crystal	symmetry	method	result
F5HfNa	No. 148	DFT (r2SCAN)	calculated density 5.65 g/cm3; decomposition energy ΔEd (compound minus competing phases) 3 meV atom⁻¹; cohesive energy (E_coh) 5.51 eV per atom
HI2Rb	No. 140	r2SCAN+rVV10	calculated density 3.90 g/cm3; decomposition energy ΔEd (compound minus competing phases) 11 meV atom⁻¹; cohesive energy (E_coh) 2.39 eV per atom
AlCu2Y2	No. 65	DFT (r2SCAN)	calculated density 5.45 g/cm3; decomposition energy ΔEd (compound minus competing phases) 29 meV atom⁻¹; cohesive energy (E_coh) 4.28 eV per atom; N(EF) 0.57 per eV per atom
Al2Ga2La	No. 139	r2SCAN+rVV10	calculated density 5.50 g/cm3; decomposition energy ΔEd (compound minus competing phases) -62 meV atom⁻¹; cohesive energy (E_coh) 4.11 eV per atom; N(EF) 0.45 per eV per atom
double perovskite Ba2O6SbY	-	DFT (r2SCAN)	calculated density 6.44 g/cm3; cohesive energy (E_coh) 5.73 eV per atom
LiZnP	P63mc	DFT-PBEsol	calculated density 3.90 g/cm3
Sr2ThS3	P-3m1	DFT-PBEsol	calculated density 5.63 g/cm3; N(EF) 0.34 per eV per atom
AlScZr	No. 194	DFT (r2SCAN)	calculated density 4.30 g/cm3; decomposition energy ΔEd (compound minus competing phases) 38 meV atom⁻¹; cohesive energy (E_coh) 4.80 eV per atom; N(EF) 0.56 per eV per atom